Calculated properties

Ru2Cu (#187), on the lattice of Ru2Rh by r2SCAN → density of states within about 0.2 eV of the Fermi level 0.664 states/eV per atom, spin polarisation near the Fermi level -0.50 %, largest spin moment on one atom 1.046 μB